transition-state theory on r2SCAN+rVV10 gives a single Ni atom adsorbed on Ru(0001) at a biaxial strain of −1.5% (remark: not checked against measurements) a Γ_hop per path in the easiest direction at 25 °C of 4.8e+08 s⁻¹, a Γ_hop per path in the easiest direction at 100 °C of 2.8e+09 s⁻¹, a Γ_hop per path in the easiest direction at 250 °C of 2.2e+10 s⁻¹ and a Γ_hop per path in the easiest direction at 400 °C of 6.7e+10 s⁻¹.

BEEF-vdW on rescaled rev-vdW-DF2 geometries predicts that H diffusion into the Co/Si-terminated CoSi2(110) surface (9.9 at./nm² of adsorbed H (8 per simulation cell), surface-to-subsurface migration of the weakest-bound atom between its most stable sites, final depth up to 2.15 Å, others as surface spectators) (remark: not checked against measurements; metastable, as a structure with another adatom moved lies lower; the saddle leads to a state with another adatom moved) has an overall ΔE‡ (no ZPE correction) of 1.35 eV.

r2SCAN predicts that S substituting for Ru at the coincidence interface of RuAl(110) with O-terminated α-quartz SiO2(0001) (substituting for Ru 2.6 Å from the interface plane, one solute atom per 1.26 nm², matched at 10:6 surface cells, rotated by 0°, SiO2 strained by 1.1% and -1%) (remark: not checked against measurements; an idealized interface, with no sites tried inside the SiO2; the partner has distorted; may not be fully relaxed; the host has moments that may be an artifact; the interface was relaxed in a higher electronic state) has a segregation energy from substitutional solution in the RuAl bulk (negative when the solute is bound) of -2.70 eV.

rev-vdW-DF2 + harmonic transition-state theory predicts that outward diffusion of N at the Si-terminated C49-TiSi2(021) surface (axes a < c < b, 1.2 N atoms/nm², from its most stable site up to 2.37 Å deep to that on the surface) (remark: not checked against measurements; the real surface would probably be partly covered by its own adatoms) has a log₁₀ rate constant (s⁻¹) at 200 °C of 3.6, a log₁₀ rate constant (s⁻¹) at 300 °C of 5.3 and a log₁₀ rate constant (s⁻¹) at 400 °C of 6.4.

rev-vdW-DF2 predicts that the reaction NiCp(NO)(g) + 11/2 O2(g) → Ni(s) + 5 CO2(g) + 3/2 H2(g) + NO(g) + H2O(g) (remark: this method missed its lab check, putting depositions too far uphill) has a reaction energy (electronic) of -21.74 eV, a reaction free energy ΔG(T = 200 °C, pi = 1 bar for each gas) of -22.97 eV, a reaction free energy ΔG(T = 300 °C, pi = 1 bar for each gas) of -23.20 eV and a reaction free energy ΔG(T = 400 °C, pi = 1 bar for each gas) of -23.44 eV.

r2SCAN+rVV10//rev-vdW-DF2 gives the reaction AlH(CH3)2* → AlH(CH3)* + CH3* on Al-terminated θ-CuAl2(001) precovered with 2.2 Me-amd per nm² (1.83 nm² cell, Me-amd: N,N'-dimethylacetamidinate) (remark: this method puts whole depositions too far uphill; the layer has a lower arrangement that the search missed) a ΔrE for separately adsorbed species of 0.32 eV.

rev-vdW-DF2 gives Si2Cl6 adsorbed on Si-terminated Mo3Si(110) precovered with 7.4 Cl per nm² (A = 1.35 nm²) (remark: this method missed its lab check on clean surfaces) a ΔE_ads (negative for stable adsorption) of -0.45 eV.

HISS predicts that Mo_Al near the interface of monolayer MoS2 capped with amorphous Al2O3 (distance to interface 1 = 2.3 Å, in a-Al2O3, O coordination number 4) (remark: one site in one model; includes a wider rearrangement of the stack; not converged with the cell's size; the same calculation in HSE06 missed its lab check) has an E(+3/+2) − Ev, 1L-MoS2 of 0.35 eV and an E(+2/+1) − Ev, 1L-MoS2 of 0.90 eV.

r2SCAN+rVV10 predicts that the 4H-SiC(000-1) surface with every top C atom bearing one H, once 2.0 O/nm² have been adsorbed (cell area 0.98 nm²) (remark: a rebuilt layer, which a real surface needn't reach; from a provisional projection; on the hexagonally stacked one of this polytype's two terraces) has a mean O-Si ICOHP for added O bonded to 1 C and 1 Si of -6.21 eV, a mean oxygen–silicon bond order ICOBI for newly added oxygen bonded to 1 carbon and 1 silicon of 0.55, a mean O-C ICOHP for added O bonded to 1 C and 1 Si of -11.60 eV and an average ICOBI bond order of the O–C bonds of added O bonded to 1 C and 1 Si of 0.98.

rev-vdW-DF2 with HSE06 band edges predicts that a lead substitutional on germanium (Pb(Ge)) in alpha-quartz GeO2 (atoms exchanged with reservoirs of the pure elements) (remark: not converged with the cell's size; not checked against measurements) has a formation energy ΔEf with the Fermi level at the center of the bandgap of 3.28 eV and a preferred defect charge q with the electron chemical potential at mid-gap of 0.00 e.

r2SCAN predicts that an O atom (bonded to 3 Ga; to 2 Ga without the defect; 2.92 Å from the defect) at an O vacancy (charge +2; the missing O was bonded to 3 Ga; nearest metals Ga at 1.8 Å, Ga at 2.5 Å, Ga at 2.5 Å, Ga at 2.5 Å and Ga at 3.1 Å) in a-Ga2O3 (remark: such values missed their lab check; a learned potential made the glass; includes a lasting rearrangement of the glass) has a NQCC C_Q for ¹⁷O of 5.48 MHz and a ηQ of 0.67.

r2SCAN predicts that O on P's site at the perfect screw dislocation in InP [F-43m] (Burgers vector 1/2⟨110⟩, line along ⟨110⟩, core structure: glide set, reconstructed with a double period, one defect per 16.7 Å of line) (remark: not checked against measurements) has an ε(+1/-1) − E_VBM,bulk at the core of 0.63 eV and a +1/0 charge-state transition energy in the bulk crystal, away from the dislocation, referenced to the bulk valence band edge of 0.87 eV.

binary-encounter-Bethe (BEB) theory on G0W0 levels//ωB97X-D3(BJ) predicts that gaseous Si(OMe)3(OCH2CF3) (name: trimethoxy(2,2,2-trifluoroethoxy)silane) (remark: not checked against measurements) has a total electron-impact ionization cross section Q_ion(100 eV) of 25.2 Å², a total electron-impact ionization cross section Q_ion(200 eV) of 21.5 Å², a total electron-impact ionization cross section Q_ion(500 eV) of 13.4 Å² and a total electron-impact ionization cross section Q_ion(1000 eV) of 8.29 Å².

r2SCAN+rVV10 gives wurtzite-structure ZnS with 4.17% of its cation sites occupied by Mg (zero stress, one Zn46Mg2S48 special quasirandom structure (SQS)) (remark: not checked against measurements) a stiffened longitudinal acoustic velocity along c of 6.11 km s⁻¹.

r2SCAN predicts that an O atom (bonded to 3 Ga; 2.55 Å from the defect) at an O vacancy holding two H (charge 0; as two H on metals; the missing O was bonded to 3 Ga and 1 Zn; nearest metals Ga at 1.7 Å, Ga at 2.0 Å, Ga at 2.4 Å, Zn at 2.7 Å and Ga at 3.5 Å) in amorphous In-Ga-Zn-O (In:Ga:Zn = 1:4:1) (remark: such values missed their lab check; a learned potential made the glass) has a NQCC C_Q for ¹⁷O of 5.67 MHz and a ηQ of 0.42.

HSE06 on r2SCAN+rVV10 geometries gives an antiparallel bilayer of Bi2Te3 in AbCaB CbAcB stacking (sites lettered from the bottom, anions in capitals) (remark: not checked against measurements) a calculated energy gap of 1.13 eV.

PBEsol predicts that polar orthorhombic (Pca21) HfO2 with Si on 3.12% of the cation sites and Sn on 3.12% of the cation sites (stress-free, one quasi-random Hf30SiSnO64 cell, uniform polarization reversal with oxygen crossing the cation planes, through Pbcm) (remark: the same calculation in r2SCAN+rVV10 missed its lab check; real films switch at far lower fields) has an Ec,int from the path's maximum slope, forward direction of 20.4 MV/cm and an intrinsic switching field from the maximum slope of the energy path, backward of 20.1 MV/cm.

transition-state theory on r2SCAN+rVV10 predicts that the reaction Si-O + HBr → Si-Br + H-O of one molecule with one Si-O bond in organosilicate glass (SiCOH) with one methyl group to three Si (modelled as Si30C10O55H30) (at one 1.62 Å bond picked for a low transition state, with the attacked Si bonded to 4 O, and the leaving O to 2 Si at an angle of 122° to the bond) (remark: not checked against measurements; the glass is a bond-switching model; rough, as the saddle's unstable mode wasn't resolved; the attacked bond doesn't fully break; no tunnelling or back reaction) has a base-10 logarithm of the ZPE-inclusive rate prefactor in s⁻¹ at 25 °C of 11.3, a log10(k/s⁻¹) at 400 °C, with the molecule already next to the bond of 3.2, a log10(r/s⁻¹) for the per-bond rate r at 400 °C and an equilibrium gas pressure of 1 bar of -0.6, a base-10 logarithm of the ZPE-inclusive rate prefactor in s⁻¹ at 400 °C of 11.4, a log10(k/s⁻¹) at 900 °C, with the molecule already next to the bond of 6.7 and a log10(r/s⁻¹) for the per-bond rate r at 900 °C and an equilibrium gas pressure of 1 bar of 1.9.

r2SCAN+rVV10 on rev-vdW-DF2 geometries gives an ordered monolayer of the amine C8H19N (R-NH2 → RNH2*, R = octyl) on bare Cu(110) (4.46 molecules per nm², 2 per cell) (remark: this kind of calculation missed its lab check; such changes were mostly too negative; a thicker slab binds a little more weakly) a work function change upon coating of -2.61 eV.

r2SCAN+rVV10 gives the etch step (*Ge)(*Si)GeF2 + HF(g) + H2O(g) → (*Ge)GeF3 + *SiH + H2O(g) (HF breaking the Ge-Si back bond, with H2O as the proton's relay; once the site has reacted with 1 HF) on H/Si0.5Ge0.5(100)-(2×1) at a coverage of one H on each dimer atom (at the Ge that loses its 2.39 Å bond, starting from F at 1.75 and 1.77 Å, Si at 2.39 Å and Ge at 2.43 Å, 1.22 nm² surface cell) (remark: one random arrangement of the alloy) a dipole change Δμ per cell along the outward surface normal (TS minus starting surface) of 0.15 e Å, a Hirshfeld partial charge on the reacting silicon in the transition state of -0.04 e, a Hirshfeld partial charge on the reacting germanium in the transition state of 0.41 e, a Hirshfeld partial charge on the reacting fluorine in the transition state of -0.23 e, a Hirshfeld partial charge on the reacting oxygen in the transition state of -0.12 e and a shift in the out-of-plane dipole per cell relative to the pre-step surface (positive toward vacuum, after reaction and loss of any volatile product) of -0.14 e Å.

r2SCAN+rVV10 predicts that the band of the antisymmetric Rh-O stretch of O bonded to three Rh (4 modes per cell) at the reacting site after the step O2 → O* + O* (O2 dissociates at its O-O bond) on uncovered (111) face of rhodium (simulation cell of 1.0 nm²) (remark: such values missed their lab check in r2SCAN+rVV10; the product may have lower forms) has an ω_harm (intensity-weighted mean) of 395 cm⁻¹.

r2SCAN+rVV10 predicts that BF3 adsorbed on bare wurtzite-phase ZnO(10-10) (molecular adsorption, coverage 0.75 nm⁻²) has an adsorbate net charge from Bader analysis of -0.06 e and a vacuum level shift upon adsorption of 0.63 eV.

HSE06 predicts that an osmium substitutional on magnesium (Os(Mg)) in rock-salt MgO (spin magnetic moments of 0 and 1 μB in charge states 0 and -1, respectively) has an acceptor level (0/1-) above Ev of 6.48 eV and an acceptor level (0/1-) below Ec of 0.06 eV.

HSE06 gives a technetium substitutional on indium (Tc(In)) in bixbyite In2O3 (In sublattice position coordinated by 6 O atoms, mean separation 2.18 Å, total spin magnetization 2 μB (charge state +2), 3 μB (charge state +1), metastable state of the +2 defect) a mass-weighted atomic displacement between the relaxed +2 and +1 charge states of 1.69 amu^½ Å and a maximum atomic displacement between charge states +2 and +1 of 0.14 Å.